DFT results

Cu$_{2}$BaO$_{4}$ (Cmmm, #65) | r²SCAN+rVV10 | shear modulus: 29 GPa | E: 77 GPa
ZnAu$_{4}$Sr (P$\bar{6}$m2, #187), start: PBEsol | G0W0@PBEsol | PBEsol+G0W0 quasiparticle lifetime of electrons 2 eV above the Fermi level: 7.2 fs | inelastic mean free path λ for electrons at 2 eV from one-shot GW with a PBEsol starting point: 4.9 nm | quasihole lifetime at 2 eV from one-shot GW on top of PBEsol: 11.2 fs | PBEsol+G₀W₀ inelastic mean free path (IMFP) of 2 eV holes: 4.2 nm | inelastic mean free path λ for electrons at 5 eV from one-shot GW with a PBEsol starting point: 1.2 nm